Computed values

Formula  Symmetry  Theory  V/N [Å3/atom]
FeMoO3  C2/m  HSE06  11.3